According to MACE-MPA-0 (machine-learned potential), a neutral V vacancy in TaNb4VC3 (P1) (36-atom cell, from the pure elements) has an energy of formation of 3.9 eV.
According to PET-OMat-S (machine-learned potential), a neutral Na vacancy in NaInP (C2/m) (36-atom cell, from the pure elements) has an energy of formation of 1.0 eV.
At the DFT-HSE06 level, a neutral Mg-site vacancy (next to 4 Mg and 12 Zn) in CaMg₃Zn₈ (Cm) (36-site supercell, all Δμ = 0 relative to the elemental phases) (remark: doubtful: it includes the strain energy of another functional's geometry) shows an energy of formation of 1.0 eV.
At the DFT (LDA) level, neutral interstitial Mg in BaMg₄In₈ (C2/m) (26-site supercell, all Δμ = 0 relative to the elemental phases) (remark: doubtful: it includes the strain energy of another functional's geometry) shows an energy of formation of 0.4 eV.
According to r²SCAN+SOC, neutral interstitial As in Ta₃MoAsP₃ (Amm2) (24-site supercell, all Δμ = 0 relative to the elemental phases) (remark: doubtful: it includes the strain energy of another functional's geometry) has an energy of formation of 7.0 eV.
At the SevenNet-0+D3(BJ) (machine-learned potential) level, a neutral Se antisite on the Cl site in a sheet of AsSeCl (36-site supercell, all Δμ = 0 relative to the elemental phases) (remark: doubtful: it relaxed to a cell whose proportions differ from the given one's by over 8%) shows an energy of formation of 0.8 eV.
According to r²SCAN+SOC, a neutral Al-site vacancy in Mo₂Al (P3̄m1) (Al-rich limit, 27-atom supercell) has an energy of formation of 2.9 eV.
At the SCAN+rVV10 level, a neutral Cd-site vacancy in NaCdSb (P4/nmm) (24-site supercell, all Δμ = 0 relative to the elemental phases) (remark: doubtful) shows an energy of formation of 0.8 eV.
At the DFT (LDA) level, a neutral Pd-site vacancy in Hf₂Pd (Fd3̄m) (Pd-rich limit, 24-atom supercell) (remark: doubtful: it includes the strain energy of another functional's geometry) shows an energy of formation of 3.4 eV.
According to DFT-HSE06, a neutral Al vacancy in Zr3W3Al2C4 (P-3m1) (48-atom cell, from the pure elements) (remark: doubtful: it includes the strain energy of another functional's geometry) has an energy of formation of 3.0 eV.
At the r²SCAN+rVV10 level, a neutral S-site vacancy (site 3 of 4) in TiSnS₂Se₂ (P3m1) (48-site supercell, all Δμ = 0 relative to the elemental phases) (remark: doubtful: it includes the strain energy of another functional's geometry) shows an energy of formation of 2.5 eV.
At the DFT-PBEsol level, a neutral Mg-site vacancy (site 2 of 4) in Mg₄Sn₃Ge₃O₁₆ (P3m1) (26-site supercell, all Δμ = 0 relative to the elemental phases) shows an energy of formation of 9.8 eV.
At the PBEsol+D3(BJ) level, neutral interstitial Ag in CaAgZnSi₂ (I4̄m2) (25-site supercell, all Δμ = 0 relative to the elemental phases) (remark: doubtful: it includes the strain energy of another functional's geometry) shows an energy of formation of 1.8 eV.
At the PET-OMAD-S (machine-learned potential) level, a neutral In-site vacancy in Zr₄InC₂Se (P6̄m2) (32-site supercell, all Δμ = 0 relative to the elemental phases) shows an energy of formation of 2.5 eV.
At the DFT-PBEsol level, a neutral Sc vacancy (site 2 of 3) in Sc5AsSe4 (Immm) (30-atom cell, from the pure elements) shows an energy of formation of 0.8 eV.
According to r²SCAN+SOC, a neutral Zn vacancy (site 3 of 3) in Hf6CuZn5 (C2/m) (24-atom cell, from the pure elements) (remark: doubtful: it includes the strain energy of another functional's geometry) has an energy of formation of 2.0 eV.
At the DFT-HSE06 level, a neutral Li interstitial in Y₆ScGaN₈ (R3̄m) (48-site supercell, all Δμ = 0 relative to the elemental phases) (remark: doubtful: it includes the strain energy of another functional's geometry) shows an energy of formation of 1.7 eV.
According to optPBE-vdW, a neutral Y vacancy (next to 6 Al, 12 Ni and 2 Y) in YNi3AlB (P6/mmm) (36-atom cell, from the pure elements) (remark: doubtful: it includes the strain energy of another functional's geometry) has an energy of formation of 1.1 eV.
At the DFT-r2SCAN level, a neutral Au-on-Sc antisite in ScRhAu2 (P4/mmm) (32-atom cell, from the pure elements) shows an energy of formation of 3.2 eV.
At the PET-OMAD-S (machine-learned potential) level, a neutral C antisite on the Al site in V₂AlC MAX phase (P6₃/mmc) (32-site supercell, all Δμ = 0 relative to the elemental phases) shows an energy of formation of 4.1 eV.
At the MACE-MPA-0 (machine-learned potential) level, a neutral Pd-site vacancy in FePd₂Ni₅ (I4/mmm) (32-site supercell, all Δμ = 0 relative to the elemental phases) shows an energy of formation of 1.2 eV.
According to DFT-PBEsol, a neutral Ru-on-Cu antisite (site 1 of 8) in RuCu8Al3 (P3m1) (36-atom cell, from the pure elements) (remark: doubtful) has an energy of formation of 0.3 eV.
At the PET-OMat-S (machine-learned potential) level, a neutral Pd vacancy in CoPdSi (P4/nmm) (24-atom cell, from the pure elements) shows an energy of formation of 2.0 eV.
According to r²SCAN+rVV10, a neutral Yb-site vacancy in YbCoIn₅ (P4/mmm) (28-site supercell, all Δμ = 0 relative to the elemental phases) has an energy of formation of 2.5 eV.
At the MACE-MPA-0 (machine-learned potential) level, a neutral Ru antisite on the P site in BaRu₂BP (I4mm) (25-site supercell, all Δμ = 0 relative to the elemental phases) shows an energy of formation of 4.4 eV.
According to DFT-PBEsol, a neutral Mn antisite on the Pt site (next to 1 Mn and 11 Pt) in MnPt₈ (I4/mmm) (Pt-rich limit, 27-atom supercell) has an energy of formation of 0.6 eV.
According to WC, a neutral Ga vacancy (next to 2 Ga and 10 V) in V5Ga3 (I-4m2) (32-atom cell, V-rich) (remark: doubtful: it includes the strain energy of another functional's geometry) has an energy of formation of 2.5 eV.
At the DFT-r2SCAN level, a neutral O-site vacancy (site 2 of 4) in NiAsO₂ (P1) (32-site supercell, all Δμ = 0 relative to the elemental phases) (remark: not the ground state) shows an energy of formation of 2.4 eV.
At the DFT-PBEsol level, a neutral Nb antisite on the Ti site in TiNbVSn (F4̄3m) (32-site supercell, all Δμ = 0 relative to the elemental phases) shows an energy of formation of 0.8 eV.
According to BEEF-vdW, a neutral Pt-site vacancy in VRuCoPt (Pmmm) (32-site supercell, all Δμ = 0 relative to the elemental phases) (remark: doubtful: it includes the strain energy of another functional's geometry) has an energy of formation of 2.9 eV.
According to DFT-HSE06, a neutral Ge-site vacancy in SrCa₂In₂Ge (Cmcm) (36-site supercell, all Δμ = 0 relative to the elemental phases) (remark: doubtful: it includes the strain energy of another functional's geometry) has an energy of formation of 1.8 eV.
According to DFT-PBEsol, a neutral Ir-site vacancy (next to 8 Ir and 4 Rh) in Ir₃Rh (P4/mmm) (Ir-rich limit, 32-atom supercell) has an energy of formation of 1.8 eV.